Computed values

Sb migration along Si²⁺-O-Si⁴⁺ at the Si(111)/SiO2 interface under -1.2% strain (model A, across site 5, Si-O-Si angle 130°) by HSE06 (VASP, on relaxed structures, arrangements: 3, mesh: 1, relaxer: hse06) -> diffusion barrier 0.55 eV
B making the Si(0)-Si(+3)-O diffusion jump at the (110)-oriented Si/SiO2 boundary subjected to -1.2% strain (structural model A, entry no. 34: 2.42 Å Si-Si bond, 143° Si-O-Si angle) by HSE06 (VASP, on a learned potential's structure, mesh: 2) -> diffusion barrier 1.48 eV
sulfur migrating along Si⁰-Si²⁺-O (entry 55, with 2.36 Å Si-Si bond and 153° Si-O-Si angle) at the model B interface between (001) silicon and SiO2 at a strain of -1.5% by r2SCAN (VASP, on a learned potential's structure, cutoff ev: 600, mesh: 3) -> diffusion barrier 3.17 eV
O transfer along O-Si(IV)-O in the amorphous SiO2 network (model D, around site 60, Si-O-Si linkages at 127° and 130°) by HSE06 -> diffusion barrier 2.34 eV
Si hopping at the (110) Si/SiO2 boundary (model G, strain ε = -3.0%, path Si¹⁺→O→Si³⁺, across 28: θ(Si-O-Si) = 150°) by HSE06 (CP2K, on relaxed structures) -> diffusion barrier 1.52 eV
Se hopping along Si⁴⁺-O-Si⁴⁺ in amorphous SiO2, model B (across 16: Si-O-Si 130°) at -2.1% strain by HSE06 (VASP, on relaxed structures, arrangements: 3, test path: True) -> diffusion barrier 0.99 eV
P diffusion jump across site 19 along the 143° Si3+–O–Si4+ linkage in model A of the (110) Si/SiO2 interface at a strain of +3.0% by HSE06 (VASP, on relaxed structures, test path: True) -> diffusion barrier 0.76 eV